Relaxed structures from a DFT study of an O vacancy holding one H in amorphous Sn-Zn oxide (Sn:Zn = 1:2)

They can include metastable forms and reference structures, such as a clean host or a free molecule. Learned potentials proposed many of the starting structures, and made any amorphous part.

A periodic cell (HO87Sn22Zn44, charge +1), relaxed in r2SCAN:
154
Lattice="12.3566 0 0 0 12.3566 0 0 0 12.3566" pbc="T T T"
Zn 2.916 1.69 0.01
O 8.311 0.826 0.067
Zn 4.086 10.941 0.059
Zn 10.641 5.869 0.223
Zn 6.328 0.997 0.442
Zn 6.449 9.495 0.445
O 0.945 1.575 0.511
O 2.163 7.667 0.502
O 4.779 2.241 0.595
O 7.032 4.359 0.609
O 4.264 5.533 0.844
O 5.844 11.483 0.762
Sn 7.652 6.438 0.924
O 4.489 9.018 0.905
Zn 11.728 2.712 1
Zn 11.258 9.221 0.965
O 2.728 11.898 1.132
O 11.638 7.242 1.232
Sn 0.549 12.029 1.19
O 8.066 8.568 1.278
O 0.912 4.391 1.35
O 9.688 2.742 1.482
Zn 1.121 6.329 1.605
O 9.406 5.88 1.94
O 0.396 10.096 1.867
O 11.032 0.233 2.014
Sn 9.056 0.865 2.033
Zn 2.019 9.02 2.052
O 7.138 1.595 2.28
Zn 7.132 3.548 2.51
Zn 4.723 2.194 2.584
O 6.601 6.339 2.585
Zn 4.761 5.621 2.737
Zn 6.383 11.665 2.655
O 2.803 1.908 2.838
Zn 10.061 4.105 2.836
O 10.432 9.15 2.82
O 8.378 11.435 2.835
Sn 1.584 3.457 3.048
Zn 4.691 8.907 2.986
O 12.077 2.596 3.097
O 2.699 5.128 3.145
Sn 10.771 7.106 3.137
Sn 8.396 9.365 3.085
O 1.202 7.596 3.182
Sn 2.966 12.104 3.196
O 0.951 12.244 3.248
O 4.889 0.329 3.309
O 5.365 3.822 3.416
O 6.388 9.736 3.378
O 3.093 10.054 3.442
O 11.401 5.282 3.595
O 4.328 7.242 3.93
Zn 12.079 10.009 3.925
Sn 11.66 0.827 4.042
O 8.434 3.99 3.962
O 9.573 1.303 4.078
Zn 7.747 5.877 4.057
O 8.863 7.471 4.118
Sn 2.465 6.664 4.418
O 10.994 11.416 4.858
O 1.431 3.296 5.099
O 11.302 7.879 5.056
Zn 9.034 11.792 5.087
O 8.435 9.83 5.171
Zn 5.112 0.681 5.254
Zn 11.969 4.595 5.274
O 3.068 12.097 5.304
Zn 6.426 10.083 5.417
Sn 8.68 2.588 5.514
Sn 5.343 3.847 5.462
O 6.475 5.539 5.475
O 6.727 2.32 5.583
O 1.087 5.91 5.641
O 4.107 2.265 5.699
O 0.811 9.975 5.71
O 6.641 11.967 5.652
O 3.766 5.165 5.795
O 0.24 0.948 5.915
Zn 2.196 1.494 5.86
O 10.506 3.365 5.851
O 4.775 9.447 5.949
O 2.592 8.027 6.02
Sn 9.547 8.285 5.962
Sn 2.86 10.119 5.957
Zn 4.627 7.499 6.072
Zn 0.558 7.876 6.294
O 8.911 0.699 6.661
Sn 2.133 4.427 6.695
Zn 11.99 11.23 6.719
O 8.609 6.916 7.025
Zn 11.943 2.288 7.074
O 0.143 4.213 7.34
O 10.323 9.52 7.328
O 8.249 3.981 7.362
Sn 6.995 5.756 7.375
Sn 6.991 0.194 7.547
Zn 10.148 4.267 7.593
O 2.529 2.666 7.728
O 5.692 3.886 7.735
O 5.314 6.833 7.735
Zn 4.473 2.351 7.774
O 12.254 7.117 7.939
O 2.865 10.636 7.944
O 5.042 0.567 8.022
O 7.123 10.685 8.246
O 10.6 2.411 8.433
Zn 9.949 0.597 8.539
O 2.324 5.408 8.467
O 11.838 11.869 8.53
Zn 8.819 9.888 8.639
Zn 11.179 8.38 8.805
O 7.716 1.373 8.952
Sn 0.337 5.495 9.021
Zn 3.863 6.373 8.995
Sn 7.286 3.312 9.18
Zn 3.631 12.157 9.173
O 10.649 5.113 9.269
O 7.419 5.569 9.353
Zn 3.212 9.494 9.358
H 6.033 8.441 9.492
O 9.401 8.274 9.606
Zn 2.38 2.884 9.654
O 9.553 11.429 9.715
Zn 9.209 6.328 9.794
Zn 6.12 10.091 9.844
O 0.54 3.6 10.006
O 0.073 9.18 10.069
Zn 6.332 6.982 10.173
O 2.595 1.016 10.341
Sn 10.857 3.141 10.311
O 3.17 7.909 10.326
Sn 11.465 10.927 10.333
O 8.836 3.405 10.508
O 4.351 10.757 10.455
O 5.898 3.006 10.551
O 4.723 5.818 10.663
Zn 0.724 0.976 10.807
O 11.211 1.284 10.931
O 0.607 6.173 10.892
Zn 1.209 7.986 11.088
O 7.492 10.05 11.238
O 2.97 3.584 11.409
Zn 8.603 11.627 11.399
Zn 8.986 8.737 11.501
O 0.533 11.486 11.606
Zn 1.182 4.472 11.774
O 9.015 6.687 11.752
Sn 4.924 4.097 11.883
O 10.333 10.154 11.943
O 11.164 4.114 12.053
O 6.244 7.397 12.092
Sn 4.102 7.282 12.161
Zn 8.439 3.052 12.323

A periodic cell (HO87Sn22Zn44, charge +1), relaxed in HSE06:
154
Lattice="12.3566 0 0 0 12.3566 0 0 0 12.3566" pbc="T T T"
O 8.293 0.809 0.067
Zn 4.085 10.911 0.071
Zn 10.615 5.878 0.268
Zn 6.303 0.99 0.44
O 2.173 7.691 0.48
Zn 6.447 9.478 0.457
O 1.025 1.536 0.555
O 4.753 2.255 0.589
O 7.023 4.362 0.613
Zn 11.586 2.46 0.783
O 4.274 5.537 0.836
O 5.833 11.477 0.757
Sn 7.633 6.427 0.931
O 4.494 8.993 0.923
Zn 11.24 9.227 0.994
O 2.698 11.757 1.188
Sn 0.578 12.004 1.206
O 11.617 7.252 1.274
O 8.04 8.55 1.305
O 9.649 2.727 1.449
O 0.991 4.454 1.351
Zn 1.112 6.372 1.596
O 0.376 10.094 1.892
O 11.042 0.283 1.968
Sn 9.038 0.858 2.025
O 9.381 5.879 1.957
Zn 2.024 9.045 2.059
O 7.129 1.573 2.271
Zn 7.145 3.53 2.506
Zn 4.679 2.193 2.584
O 6.604 6.305 2.589
Zn 6.377 11.674 2.645
Zn 4.762 5.585 2.738
Zn 10.121 4.057 2.815
O 10.393 9.144 2.824
O 8.38 11.427 2.796
O 2.778 1.891 2.889
Sn 1.558 3.447 3.001
Zn 4.692 8.896 3.019
O 12.046 2.611 3.086
Sn 10.713 7.101 3.139
Sn 8.379 9.374 3.086
O 2.749 5.056 3.21
O 1.273 7.587 3.17
Sn 2.953 12.086 3.211
O 4.865 0.319 3.301
O 0.945 12.254 3.251
O 5.39 3.789 3.424
O 6.388 9.749 3.385
O 3.096 10.048 3.503
O 11.367 5.307 3.623
O 8.468 3.962 3.946
O 4.347 7.218 3.943
Sn 11.663 0.843 4.018
Zn 12.042 9.975 3.974
O 9.571 1.289 4.064
Zn 7.764 5.849 4.051
O 8.848 7.477 4.129
Sn 2.492 6.635 4.403
O 11.018 11.444 4.847
O 11.295 7.933 5.025
O 1.413 3.301 5.075
Zn 9.079 11.784 5.109
Zn 5.071 0.653 5.25
O 8.443 9.841 5.157
Zn 11.982 4.563 5.256
O 3.062 12.096 5.307
Zn 6.426 10.102 5.416
Sn 8.689 2.576 5.492
Sn 5.362 3.837 5.456
O 6.504 5.5 5.484
O 6.751 2.334 5.618
O 1.109 5.905 5.62
O 4.13 2.269 5.699
O 0.831 9.993 5.739
O 6.608 11.979 5.683
Zn 2.197 1.517 5.818
O 3.794 5.137 5.822
O 0.235 0.953 5.912
O 10.502 3.324 5.871
O 4.78 9.442 5.948
Sn 2.873 10.105 5.937
O 2.597 8.023 5.988
Sn 9.542 8.299 5.951
Zn 4.623 7.496 6.079
Zn 0.573 7.864 6.267
O 8.904 0.697 6.658
Sn 2.135 4.423 6.663
Zn 12.098 11.329 6.73
O 8.584 6.951 6.999
Zn 11.959 2.293 7.093
O 0.142 4.223 7.32
O 10.29 9.508 7.332
O 8.258 4.003 7.383
Sn 7.011 5.759 7.371
Sn 6.975 0.22 7.551
Zn 10.155 4.234 7.601
O 2.526 2.679 7.697
O 5.332 6.821 7.732
Zn 4.471 2.365 7.752
O 5.715 3.88 7.769
O 12.251 7.106 7.905
O 2.887 10.623 7.922
O 5.049 0.593 8.057
O 7.142 10.735 8.28
O 2.324 5.406 8.427
Zn 9.892 0.616 8.538
O 10.649 2.388 8.497
O 11.865 11.888 8.582
Zn 8.822 9.896 8.651
Zn 11.167 8.354 8.774
O 7.729 1.406 8.923
Sn 0.354 5.506 8.987
Zn 3.872 6.341 8.991
Sn 7.284 3.336 9.173
Zn 3.611 12.161 9.163
O 10.661 5.133 9.254
O 7.416 5.594 9.345
Zn 3.266 9.492 9.343
H 5.98 8.461 9.487
Zn 2.352 2.909 9.622
O 9.403 8.268 9.61
O 9.588 11.449 9.742
Zn 9.199 6.322 9.814
Zn 6.125 10.12 9.856
O 0.533 3.629 9.978
O 0.081 9.154 10.038
Zn 6.32 6.994 10.168
O 2.548 1.037 10.308
Sn 10.854 3.243 10.321
O 3.204 7.909 10.322
Sn 11.469 10.858 10.317
O 8.838 3.445 10.495
O 4.342 10.776 10.458
O 5.965 3.025 10.605
O 4.727 5.817 10.668
Zn 0.684 0.98 10.827
O 0.63 6.181 10.839
Zn 1.249 7.973 11.053
O 11.233 1.511 11.198
O 7.491 10.038 11.25
O 2.983 3.616 11.367
Zn 8.622 11.596 11.425
Zn 8.972 8.716 11.5
O 0.452 11.518 11.611
Zn 1.131 4.48 11.776
O 8.997 6.681 11.772
Sn 4.925 4.111 11.879
O 10.337 10.111 11.926
O 11.212 4.171 12.071
O 6.238 7.386 12.094
Sn 4.104 7.28 12.162
Zn 2.911 1.771 12.283
Zn 8.381 3.026 12.286

A periodic cell (O88Sn22Zn44), relaxed in r2SCAN:
154
Lattice="12.3566 0 0 0 12.3566 0 0 0 12.3566" pbc="T T T"
O 8.283 0.83 0.037
Zn 4.031 10.921 0.026
Zn 2.87 1.677 0.081
Zn 10.608 5.794 0.293
Zn 6.3 1.052 0.426
O 2.139 7.667 0.449
O 0.942 1.54 0.551
Zn 6.379 9.498 0.624
O 4.737 2.261 0.677
Zn 11.495 2.411 0.721
O 7.036 4.358 0.698
O 4.414 9.055 0.689
O 5.764 11.573 0.66
O 4.284 5.544 0.889
Sn 7.655 6.4 1.006
Zn 11.265 9.199 0.953
O 2.698 11.875 1.13
O 11.596 7.222 1.232
O 8.146 8.473 1.211
Sn 0.533 11.985 1.198
O 0.984 4.477 1.356
O 9.619 2.752 1.452
Zn 1.078 6.387 1.556
O 0.425 10.058 1.839
O 11.021 0.287 1.969
Sn 9.012 0.878 2.024
O 9.408 5.815 1.983
Zn 2.13 9.049 2.005
O 7.1 1.604 2.281
Zn 7.183 3.545 2.574
O 8.341 11.426 2.623
Zn 6.344 11.679 2.575
Zn 4.748 2.244 2.717
O 6.621 6.303 2.673
O 2.809 1.921 2.817
Zn 4.792 5.562 2.812
O 10.411 9.142 2.762
Zn 10.164 4.001 2.893
O 6.376 9.687 2.861
Sn 1.546 3.453 2.999
Sn 8.381 9.39 3.025
O 12.013 2.63 3.113
Sn 10.705 7.095 3.136
O 1.286 7.618 3.121
Sn 2.953 12.132 3.185
O 0.945 12.273 3.234
O 4.88 0.322 3.323
O 2.791 5.03 3.251
O 3.088 10.073 3.489
O 5.471 3.813 3.607
O 11.427 5.313 3.612
Zn 4.81 9.03 3.658
Sn 11.658 0.84 4.039
O 8.486 3.936 4.032
O 4.36 7.175 4.02
Zn 11.979 9.881 4.006
O 9.545 1.253 4.103
Zn 7.778 5.808 4.14
O 8.833 7.464 4.111
Sn 2.466 6.653 4.373
O 11.043 11.423 4.851
O 11.308 8.005 4.989
O 8.54 9.918 4.994
O 1.445 3.289 5.073
Zn 9.088 11.772 5.109
Zn 5.056 0.576 5.288
Zn 12.022 4.571 5.254
O 3.038 12.106 5.305
Sn 8.725 2.566 5.628
O 1.128 5.911 5.629
O 4.136 2.243 5.722
O 6.764 2.165 5.739
Sn 5.459 3.82 5.693
O 6.583 5.556 5.672
O 4.794 9.402 5.697
O 6.536 11.796 5.745
O 0.809 9.973 5.751
O 0.215 0.959 5.938
Zn 2.173 1.505 5.859
O 10.566 3.363 5.852
O 3.87 5.168 5.945
Sn 2.844 10.105 5.894
O 2.587 8.024 6.009
Sn 9.476 8.294 5.951
Zn 4.542 7.385 6.16
Zn 0.539 7.871 6.278
Zn 6.561 9.922 6.292
O 8.924 0.62 6.695
Sn 2.172 4.401 6.673
Zn 12.034 11.298 6.721
O 9.25 6.41 6.822
O 7.58 8.361 6.874
Zn 11.9 2.346 7.087
O 8.337 3.749 7.344
O 0.182 4.234 7.311
Zn 10.06 4.67 7.339
Sn 7.228 6.433 7.326
O 10.287 9.494 7.346
Sn 6.949 0.322 7.492
O 2.449 2.61 7.71
Zn 4.363 2.238 7.805
O 5.605 3.71 7.835
O 5.334 7.029 7.905
O 12.314 7.122 7.948
O 2.925 10.572 7.885
O 4.986 0.487 8.07
O 7.04 10.76 8.285
Zn 9.93 0.5 8.533
O 10.644 2.248 8.484
O 2.363 5.344 8.469
Zn 8.725 9.807 8.601
O 11.851 11.807 8.588
Zn 11.107 8.302 8.758
O 7.636 1.346 9.011
Sn 0.377 5.467 8.99
Zn 3.872 6.338 8.997
Sn 7.278 3.326 9.063
O 7.531 5.615 9.149
Zn 3.481 12.136 9.125
O 10.686 5.079 9.188
Zn 3.279 9.431 9.292
O 9.318 8.196 9.611
Zn 2.337 2.85 9.652
O 9.508 11.361 9.728
Zn 9.322 6.236 9.88
O 0.523 3.569 9.972
Zn 6.127 10.602 9.992
O -0.001 9.072 10.077
Sn 10.807 3.19 10.227
O 2.497 0.975 10.314
O 3.201 7.872 10.274
Sn 11.414 10.803 10.322
Zn 6.456 6.391 10.442
O 4.285 10.782 10.403
O 8.808 3.508 10.458
O 6.075 3.136 10.683
O 4.65 5.727 10.688
Zn 0.631 0.965 10.812
O 0.639 6.133 10.855
Zn 1.215 7.943 11.048
O 11.168 1.462 11.185
O 7.393 10.013 11.285
O 2.93 3.514 11.426
Zn 8.89 8.662 11.532
Zn 8.618 11.558 11.471
O 0.423 11.487 11.594
Zn 1.056 4.402 11.785
O 8.971 6.567 11.766
O 10.265 10.093 11.939
Sn 4.849 4.047 11.952
O 11.208 4.124 12.013
O 6.25 7.316 12.055
Zn 8.317 3.037 12.236
Sn 4.081 7.277 12.15

A periodic cell (HO87Sn22Zn44, charge +1), relaxed in r2SCAN:
154
Lattice="12.3566 0 0 0 12.3566 0 0 0 12.3566" pbc="T T T"
O 8.329 0.821 0.052
Zn 10.636 5.832 0.196
Zn 6.326 1.049 0.386
O 2.113 7.587 0.414
O 0.942 1.553 0.467
O 4.76 2.275 0.607
O 7.042 4.35 0.598
Zn 6.372 9.471 0.618
O 4.287 9.079 0.746
O 5.801 11.573 0.69
O 4.262 5.539 0.833
Sn 7.676 6.426 0.927
Zn 11.755 2.71 0.999
Zn 11.268 9.209 0.969
O 2.719 11.892 1.115
O 11.607 7.227 1.215
O 8.256 8.482 1.227
Sn 0.557 11.999 1.15
O 0.928 4.384 1.337
O 9.707 2.729 1.465
Zn 1.082 6.336 1.562
O 0.472 10.051 1.802
O 9.423 5.82 1.93
Zn 2.2 9.019 1.911
O 11.04 0.202 1.989
Sn 9.066 0.856 2.009
O 7.146 1.581 2.266
Zn 7.138 3.541 2.484
Zn 4.721 2.178 2.594
O 6.626 6.29 2.586
Zn 6.383 11.696 2.588
Zn 4.78 5.602 2.718
O 2.79 1.893 2.835
Zn 10.083 4.074 2.837
O 6.407 9.675 2.81
O 10.47 9.149 2.862
O 8.397 11.441 2.884
Sn 1.584 3.458 3.044
Sn 8.397 9.347 3.048
O 12.094 2.566 3.072
Sn 10.749 7.078 3.115
O 1.271 7.635 3.098
O 2.737 5.092 3.159
Sn 2.958 12.109 3.164
O 0.936 12.18 3.237
O 4.883 0.311 3.306
O 5.392 3.791 3.431
O 3.086 10.059 3.507
O 11.444 5.26 3.557
Zn 4.807 9.032 3.563
Zn 12.163 10.053 3.833
O 4.352 7.181 3.946
Sn 11.662 0.803 4.024
O 9.595 1.314 4.046
O 8.435 3.962 3.953
Zn 7.748 5.844 4.067
O 8.85 7.452 4.08
Sn 2.456 6.674 4.354
O 10.977 11.388 4.83
Zn 8.996 11.757 5.002
O 1.439 3.298 5.09
O 11.272 7.728 5.078
O 8.333 9.772 5.164
Zn 5.027 0.567 5.275
Zn 11.967 4.651 5.278
O 3.051 12.099 5.29
Sn 8.712 2.572 5.487
Sn 5.372 3.805 5.472
O 6.49 5.506 5.493
O 1.124 5.925 5.621
O 4.864 9.381 5.635
O 6.604 11.922 5.647
O 4.13 2.232 5.692
O 6.77 2.278 5.695
O 0.791 9.927 5.668
Zn 2.184 1.498 5.849
O 10.508 3.392 5.832
O 3.813 5.135 5.825
O 0.233 0.947 5.882
Sn 9.535 8.264 5.919
Sn 2.855 10.092 5.862
Zn 4.617 7.37 6.037
O 2.629 8.027 5.985
Zn 6.541 10.055 6.164
Zn 0.557 7.872 6.27
O 8.939 0.675 6.61
Sn 2.15 4.427 6.674
Zn 11.889 11.131 6.687
Zn 11.944 2.298 7.026
O 8.541 6.991 7.041
O 0.148 4.227 7.304
O 10.312 9.507 7.286
O 8.248 4.009 7.383
Sn 6.987 5.761 7.397
Sn 7.02 0.315 7.468
Zn 10.144 4.26 7.585
O 2.519 2.653 7.702
O 5.32 6.87 7.735
Zn 4.46 2.364 7.772
O 5.694 3.885 7.772
O 3.006 10.586 7.833
O 12.272 7.124 7.928
O 5.069 0.589 7.993
O 7.1 10.655 8.076
O 10.606 2.404 8.394
Zn 9.981 0.58 8.548
O 2.333 5.389 8.456
O 11.789 11.808 8.494
Zn 8.818 9.877 8.622
Zn 11.159 8.361 8.788
O 7.745 1.383 8.94
Sn 0.339 5.487 8.993
Zn 3.869 6.37 8.988
Zn 3.675 12.157 9.131
Sn 7.295 3.325 9.192
O 10.654 5.108 9.248
Zn 3.267 9.466 9.286
O 7.415 5.579 9.373
H 6.13 8.426 9.467
Zn 2.382 2.877 9.631
O 9.39 8.29 9.629
O 9.495 11.407 9.708
Zn 9.221 6.33 9.779
Zn 6.158 10.063 9.873
O 0.543 3.581 9.97
O 0.037 9.175 10.049
Zn 6.371 6.996 10.243
O 2.619 1.003 10.304
Sn 10.875 3.112 10.283
O 3.155 7.891 10.254
Sn 11.43 10.919 10.331
O 4.379 10.757 10.363
O 8.861 3.392 10.499
O 5.932 2.99 10.588
O 4.749 5.832 10.658
Zn 0.748 0.944 10.767
O 11.223 1.223 10.831
O 0.582 6.156 10.861
Zn 1.192 7.976 11.026
O 7.437 10.026 11.323
O 2.974 3.588 11.378
Zn 8.575 11.582 11.429
Zn 8.961 8.724 11.552
O 0.541 11.466 11.564
Zn 1.182 4.471 11.75
O 9.007 6.619 11.723
Sn 4.924 4.107 11.883
O 11.192 4.079 12.027
O 10.326 10.168 11.957
Sn 4.071 7.292 12.131
O 6.227 7.429 12.16
Zn 8.46 3.063 12.315
Zn 4.084 10.952 12.333
Zn 2.916 1.703 12.352

A periodic cell (HO87Sn22Zn44, charge +1), relaxed in HSE06:
154
Lattice="12.3566 0 0 0 12.3566 0 0 0 12.3566" pbc="T T T"
O 8.352 0.795 0.062
Zn 10.628 5.842 0.234
Zn 6.336 1.054 0.373
O 0.919 1.528 0.423
O 2.143 7.571 0.434
O 4.747 2.276 0.585
O 7.058 4.358 0.609
Zn 6.375 9.452 0.636
O 4.322 9.065 0.714
O 5.807 11.583 0.687
O 4.27 5.527 0.815
Sn 7.667 6.418 0.936
Zn 11.771 2.727 0.995
Zn 11.274 9.185 1.024
O 2.698 11.858 1.13
Sn 0.558 12 1.161
O 0.95 4.363 1.328
O 11.613 7.211 1.266
O 8.228 8.473 1.259
O 9.72 2.731 1.446
Zn 1.095 6.325 1.598
O 0.465 10.064 1.826
O 9.407 5.83 1.943
Zn 2.181 9.013 1.938
O 11.047 0.203 1.981
Sn 9.08 0.868 2.001
O 7.159 1.575 2.249
Zn 7.125 3.534 2.478
Zn 4.695 2.17 2.568
O 6.619 6.282 2.582
Zn 6.387 11.715 2.581
Zn 4.775 5.602 2.704
O 2.772 1.885 2.82
Zn 10.065 4.067 2.844
O 6.41 9.697 2.835
O 10.449 9.136 2.891
O 8.412 11.45 2.891
Sn 1.592 3.452 3.04
O 12.115 2.562 3.062
Sn 10.711 7.069 3.133
O 1.303 7.629 3.118
Sn 8.387 9.356 3.061
O 2.718 5.096 3.15
Sn 2.951 12.103 3.165
O 0.936 12.195 3.234
O 4.865 0.311 3.302
O 5.371 3.785 3.406
O 3.088 10.066 3.516
O 11.425 5.265 3.55
Zn 4.813 9.041 3.593
O 8.418 3.962 3.943
Zn 12.152 10.076 3.851
Sn 11.664 0.813 4.012
O 9.628 1.356 4
O 4.358 7.18 3.951
Zn 7.726 5.847 4.074
O 8.828 7.46 4.083
Sn 2.48 6.665 4.36
O 10.982 11.412 4.835
Zn 9 11.773 4.979
O 1.441 3.301 5.074
O 11.238 7.704 5.084
O 8.332 9.774 5.165
Zn 5.008 0.575 5.275
Zn 11.968 4.668 5.266
O 3.033 12.094 5.284
Sn 5.361 3.813 5.433
Sn 8.698 2.564 5.46
O 6.474 5.499 5.501
O 1.143 5.921 5.607
O 4.126 2.248 5.678
O 6.754 2.335 5.665
O 4.857 9.389 5.653
O 0.791 9.933 5.682
O 6.56 11.935 5.685
O 10.471 3.426 5.817
O 3.806 5.12 5.809
O 0.211 0.966 5.87
Zn 2.168 1.498 5.852
Sn 9.513 8.263 5.914
Sn 2.849 10.095 5.863
Zn 4.614 7.389 6.05
O 2.63 8.036 5.967
Zn 0.557 7.866 6.241
Zn 6.534 10.079 6.186
O 8.875 0.73 6.503
Sn 2.149 4.415 6.653
Zn 11.876 11.135 6.719
Zn 11.884 2.326 6.979
O 8.504 6.998 7.012
O 0.153 4.235 7.281
O 10.312 9.489 7.276
O 8.23 4.029 7.399
Sn 6.973 5.746 7.398
Sn 7.059 0.333 7.473
Zn 10.117 4.282 7.573
Zn 4.482 2.375 7.733
O 2.532 2.658 7.678
O 5.317 6.857 7.736
O 5.706 3.895 7.809
O 3.018 10.576 7.823
O 12.288 7.108 7.901
O 5.109 0.617 8.017
O 7.132 10.683 8.089
O 10.596 2.446 8.386
O 2.336 5.383 8.419
Zn 8.844 9.889 8.618
O 11.835 11.735 8.581
Zn 11.152 8.308 8.761
Zn 10.166 0.649 8.923
O 7.768 1.402 8.939
Sn 0.362 5.487 8.961
Zn 3.868 6.344 8.99
Zn 3.689 12.169 9.117
Sn 7.299 3.33 9.189
O 10.67 5.142 9.229
Zn 3.307 9.471 9.291
O 7.409 5.598 9.368
H 6.083 8.441 9.45
Zn 2.351 2.855 9.604
O 9.4 8.283 9.621
Zn 9.202 6.322 9.797
O 9.539 11.356 9.777
O 0.541 3.597 9.947
Zn 6.172 10.087 9.88
O 0.051 9.078 10.054
Zn 6.355 7.001 10.232
O 2.571 0.991 10.282
Sn 10.88 3.214 10.262
O 3.187 7.891 10.263
O 4.385 10.778 10.359
Sn 11.442 10.765 10.361
O 8.87 3.436 10.486
O 5.992 3.005 10.631
Zn 0.683 0.902 10.736
O 11.163 1.296 10.732
O 4.743 5.824 10.663
O 0.623 6.131 10.824
Zn 1.248 7.925 11.03
O 2.988 3.582 11.341
O 7.435 10.001 11.339
Zn 8.591 11.532 11.482
Zn 8.945 8.69 11.554
O 0.466 11.464 11.583
Zn 1.207 4.473 11.735
O 9.006 6.619 11.745
Sn 4.921 4.103 11.871
O 11.204 4.107 12.024
O 10.337 10.079 11.978
Sn 4.088 7.282 12.131
O 6.235 7.395 12.155
Zn 2.896 1.714 12.291
Zn 8.47 3.085 12.301
Zn 4.097 10.946 12.342

A periodic cell (HO87Sn22Zn44, net moment 1 μB), relaxed in r2SCAN:
154
Lattice="12.3566 0 0 0 12.3566 0 0 0 12.3566" pbc="T T T"
O 8.291 0.843 0.01
Zn 10.655 5.797 0.263
Zn 6.287 1.08 0.373
Zn 2.838 1.938 0.447
O 0.959 1.476 0.487
O 2.152 7.688 0.527
Zn 6.387 9.537 0.507
O 7.057 4.358 0.605
O 5.775 11.6 0.635
O 4.789 2.341 0.699
Zn 11.525 2.36 0.695
O 4.466 9.079 0.676
O 4.29 5.539 0.847
Sn 7.622 6.425 0.822
Zn 11.245 9.205 0.91
O 8.073 8.521 1.125
O 11.62 7.233 1.218
O 2.696 11.72 1.157
Sn 0.562 11.932 1.177
O 1.027 4.494 1.345
O 9.647 2.738 1.408
Zn 1.1 6.403 1.597
O 11.053 0.288 1.92
O 9.38 5.839 1.927
O 0.398 10.029 1.89
Sn 9.028 0.871 1.982
Zn 2.142 9.03 2.053
O 7.116 1.593 2.26
Zn 7.174 3.549 2.474
O 6.615 6.347 2.509
O 2.793 1.957 2.629
Zn 6.352 11.718 2.556
Zn 4.765 2.244 2.729
Zn 4.802 5.56 2.738
O 10.355 9.134 2.698
O 8.372 11.442 2.654
Zn 10.166 4.028 2.801
O 6.38 9.751 2.894
Sn 1.539 3.486 3.01
Sn 8.349 9.381 2.966
O 12.035 2.621 3.072
Sn 10.677 7.098 3.08
O 1.303 7.609 3.184
Sn 2.969 12.072 3.168
O 0.979 12.286 3.208
O 4.857 0.34 3.307
O 2.818 4.995 3.301
O 5.488 3.822 3.553
O 11.413 5.317 3.567
O 3.129 10.036 3.578
Zn 4.889 8.949 3.659
O 4.364 7.154 3.839
O 8.492 3.942 3.937
Zn 12.015 9.858 3.942
Sn 11.679 0.832 3.999
O 9.576 1.265 4.033
Zn 7.751 5.823 3.954
O 8.806 7.478 4.073
Sn 2.55 6.655 4.398
O 11.057 11.401 4.789
O 11.313 8.033 4.915
O 8.5 9.909 4.989
Zn 9.091 11.778 4.992
O 1.438 3.289 5.074
Zn 12.002 4.618 5.221
Zn 4.978 0.519 5.312
O 3.037 12.102 5.296
Sn 8.749 2.588 5.506
O 6.583 5.513 5.505
O 4.136 2.262 5.641
Sn 5.435 3.829 5.632
O 1.131 5.929 5.606
O 6.567 11.832 5.601
O 4.931 9.275 5.717
O 0.848 9.929 5.722
O 6.815 2.204 5.762
O 10.574 3.327 5.792
Sn 2.906 10.052 5.846
O 0.226 0.939 5.903
Zn 2.174 1.508 5.873
Sn 9.517 8.298 5.895
O 3.893 5.263 6.002
O 2.667 7.99 6.028
Zn 6.695 9.939 6.145
Zn 0.556 7.885 6.249
Zn 4.578 7.416 6.494
O 8.969 0.652 6.599
Sn 2.151 4.439 6.654
O 9.468 6.403 6.716
H 7.678 8.344 6.686
Zn 12.038 11.243 6.67
Zn 11.928 2.32 7.047
Sn 7.534 5.982 7.215
Sn 6.982 0.389 7.337
O 8.319 3.973 7.314
O 0.108 4.264 7.28
O 10.309 9.498 7.298
Zn 10.232 4.562 7.371
O 2.46 2.66 7.651
Zn 4.366 2.245 7.79
O 5.619 3.717 7.782
O 3.059 10.433 7.814
O 5 0.473 7.884
O 12.32 7.148 7.928
O 7.124 10.759 8.093
O 10.62 2.327 8.42
O 4.962 7.614 8.434
Zn 9.947 0.542 8.461
O 2.274 5.332 8.456
O 11.832 11.8 8.521
Zn 8.81 9.899 8.58
Zn 11.059 8.263 8.752
O 7.661 1.394 8.879
Sn 0.322 5.5 9.003
Zn 3.466 12.012 8.966
Sn 7.245 3.349 9.099
Zn 3.81 9.229 9.101
O 10.65 5.112 9.236
Zn 3.502 6.472 9.192
O 7.423 5.534 9.271
O 9.233 8.198 9.511
Zn 2.313 2.799 9.64
O 9.521 11.425 9.692
Zn 6.226 10.659 9.833
O 0.52 3.599 9.936
Zn 9.186 6.219 9.885
Zn 6.096 6.776 9.942
O 2.443 0.897 9.993
O 12.218 9.03 10.134
Sn 10.835 3.171 10.224
O 4.404 10.778 10.296
Sn 11.422 10.834 10.289
O 8.827 3.443 10.44
O 3.102 8.001 10.432
O 6.005 3.011 10.645
O 4.547 5.719 10.65
Zn 0.729 0.905 10.789
O 0.673 6.171 10.854
O 11.235 1.42 11.119
Zn 1.204 8.022 11.099
O 7.421 10.066 11.184
O 2.911 3.467 11.436
Zn 8.896 8.698 11.451
Zn 8.651 11.578 11.457
O 0.46 11.427 11.58
Zn 1.077 4.436 11.764
O 9.079 6.644 11.75
O 6.248 7.325 11.834
Sn 4.862 4.077 11.874
O 10.244 10.149 11.918
O 11.24 4.099 12.014
Zn 8.351 3.022 12.222
Sn 4.091 7.3 12.166
Zn 4.065 10.916 12.283
